Q: What does r2SCAN+rVV10 give for a CaCd2As2(0001) [P-3m1]/MoS2(0001) [P63/mmc] junction?
A: The work of interfacial separation is 0.52 J m-2, the shortest interfacial contact distance is 2.76 Å and the interfacial dipole energy is -0.96 eV.

Task: estimate the r2SCAN+rVV10 result for P41212 SiO2(001) on P63mc GaN(10-10).
Answer: work of interfacial separation 0.61 J m-2 and interfacial dipole energy 0.50 eV